An ordered monolayer of the carboxylic acid C7HF5O2 (R-COOH → RCOO* + H*, R = pentafluorophenyl, H* on a surface anion) on clean (101) facet of anatase-phase TiO2 (coverage 2.58 molecules nm⁻², 1 per surface cell) was studied in r2SCAN+rVV10 on rev-vdW-DF2 geometries (remark: this kind of calculation missed its lab check; such changes were mostly too negative), where its coating-induced vacuum level shift without band bending equals -0.60 eV.
Within rev-vdW-DF2, an ordered monolayer of the phosphonic acid C7H9O3P (R-PO(OH)2 → RPO3H* + ½ H2, R = benzyl) on bare Co(0001) (3.81 molecules per nm², 2 per cell) (remark: this kind of calculation missed its lab check; such changes were mostly too negative) is found to have a coating-induced work function change of -1.84 eV.